DFT results

Y2In2Se5S [Cm, No. 8], uniaxial [001] strain of -4.5%, laterally clamped / rVV10 / lowest optical phonon frequency at Γ (imaginary shown as negative): 27.48 cm⁻¹
Ca2Pd2Ag [Immm, No. 71] / PBEsol / density of states within about 0.2 eV of the Fermi energy: 0.329 states/eV per atom / direction-averaged ωp: 4.722 eV / directionally averaged resistivity–mean free path product: 16.75 10⁻¹⁶ Ω m²
Na2TaSBr5 [I4mm] / r²SCAN / D_calc: 3.825 g/cm^3 / average nearest-neighbor distance: 2.621 Å / a-axis length: 7.198 Å / c-axis length: 11.04 Å / mean Na-site bond distance (CN = 12): 3.726 Å
MgScCu2 [Fm-3m, No. 225] / LDA / density of states within about 0.2 eV of the Fermi energy: 0.717 states/eV per atom / mean Fermi speed: 4.754 10⁵ m/s